Simulation summary

PBEsol on HSE06 geometries run on o-hafnia (space group Pca21), hydrogen at an interstitial site complexed with a substitutional lanthanum impurity at the hafnium site, charge -1, spin 1/2, about C1 symmetry, nucleus: O with 4 Hf at 2.13 to 2.23 Å and 1 H at 2.30 Å, 2.3 Å from the atom with the most spin (remark: this charge is never the stable one; the electron may be partly the host's own) finished: isotropic part of the ¹⁷O hyperfine tensor = -12.2 MHz, electron–nuclear dipolar coupling constant T for ¹⁷O (A∥ = A_iso + 2T) = -6.34 MHz, e²qQ/h for ¹⁷O = -1.35 MHz, Voronoi spin population of the atom = 0.039 electrons
DD-PBE0 on HSE06 geometries run on periclase (magnesium oxide), substitutional boron impurity at the magnesium site complexed with a substitutional aluminum impurity at the magnesium site, charge +1, spin 1/2, about Cs symmetry, nucleus: O with 1 B at 1.53 Å and 5 Mg at 2.09 to 2.39 Å, 1.53 Å from the atom with the most spin, mean of 2 alike finished: isotropic part of the ¹⁷O hyperfine tensor = -62.1 MHz, electron–nuclear dipolar coupling constant T for ¹⁷O (A∥ = A_iso + 2T) = -6.53 MHz, e²qQ/h for ¹⁷O = -4.26 MHz, Voronoi spin population of the atom = 0.046 electrons
r2SCAN on HSE06 geometries run on alpha-quartz SiO2 (space group P3221), Hf on Si's site next to S on O's site, charge -1, spin 1/2, about C1 symmetry, nucleus: O with 2 Si at 1.60 to 1.64 Å, 3.46 Å from the atom with the most spin (remark: this charge is never the stable one; in a test radical the isotropic part was over 25% off the all-electron value) finished: isotropic part of the ¹⁷O hyperfine tensor = -99.6 MHz, electron–nuclear dipolar coupling constant T for ¹⁷O (A∥ = A_iso + 2T) = -4.20 MHz
r2SCAN on HSE06 geometries run on HfSiO4 (space group I41/amd), F on O's site next to N on O's site, charge -1, spin 1/2, about Cs symmetry, nucleus: O with 1 Si at 1.64 Å and 2 Hf at 2.07 to 2.34 Å, 2.88 Å from the atom with the most spin, mean of 2 alike (remark: this charge is never the stable one; in a test radical the isotropic part was over 25% off the all-electron value) finished: isotropic part of the ¹⁷O hyperfine tensor = -48.5 MHz, electron–nuclear dipolar coupling constant T for ¹⁷O (A∥ = A_iso + 2T) = -9.28 MHz